| Formula | Space group | Method | Result |
|---|---|---|---|
| Cs2AgSbBr6 double perovskite | - | r2SCAN+rVV10 | electrons per atom (filled shells, Cs 5p) 6.0; band centre from the valence band top (filled shells, Cs 5p) -8.18 eV; electrons per atom (filled shells, Ag 4d) 9.9; band centre from the valence band top (filled shells, Ag 4d) -3.32 eV; electrons per atom (filled shells, Sb 5s) 1.9; band centre from the valence band top (filled shells, Sb 5s) -8.42 eV |
| AgCdCl3 (silver cadmium chloride) | C2/m | r2SCAN+rVV10 shifted to the HSE06 gap | refractive index at 589 nm (at 36° from c) 1.91; refractive index at 589 nm (along b) 1.94; refractive index at 589 nm (at 42° from a) 1.97 |